First-principles data

Q: What does PBE+D3(BJ) give for VPtTe4 (vanadium platinum telluride) (space group P2/m) (+1.5% uniaxial deformation along [001], cell otherwise fixed)?
A: The net spin moment is 0.27 μB per atom.

Task: estimate the PBE+U result for Na2MnV2O7 (space group P-421m).
Answer: net spin moment 0.42 μB per atom